When trigonal N8 O6 P6 Sr3 (#147) is calculated with r2SCAN, the calculated direct gap E_g^dir is 5.13 eV.
We ran r²SCAN+rVV10 on rhombohedral Ce3 In1 K4 Se8 (#166) and found that its DOS(E_F) is 0.36 per eV per atom.